First-principles data

Zr₂Cu₂GeSiSb₂ (No. 115) was studied in r2SCAN+D3(BJ), where its density of states within about 0.4 eV of the Fermi level equals 0.222 states/eV per atom.

The Sn(S)⁰ defect (3-fold site) in a sheet of Sn₂S₃ (30 atoms/cell) was studied in TASK (remark: doubtful), where its ionization energy equals 5.32 eV.